Ge (space group Fd-3m), ordered alloy with Se on 1 of 16 Ge sites, neutral Ge15Se cell of symmetry F-43m, in shear on (111) along [11-2], other stresses relaxed by r2SCAN meta-GGA => interatomic distance of the Ge-Ge neighbours stretched most by the load at 0% strain in shear 2.455 Å, interatomic distance of the Ge-Ge neighbours stretched most by the load at 1.4% strain in shear 2.458 Å, interatomic distance of the Ge-Ge neighbours stretched most by the load at 3.5% strain in shear 2.466 Å, interatomic distance of the Ge-Ge neighbours stretched most by the load at 7% strain in shear 2.479 Å, interatomic distance of the Ge-Ge neighbours stretched most by the load at 10.5% strain in shear 2.490 Å, interatomic distance of the Ge-Ge neighbours stretched most by the load at 14% strain in shear 2.500 Å